compound  symmetry  method  net magnetization [μB/atom]
monoclinic Al27AsBeC20  Cm  SCAN  0.00
rhombohedral Ba6H6O6W  R-3  r2SCAN+rVV10  0.00
cubic B2N4Sr3  Pm-3m  r2SCAN+rVV10  0.00
trigonal C7Si2Zr8  P-3m1  r2SCAN  0.00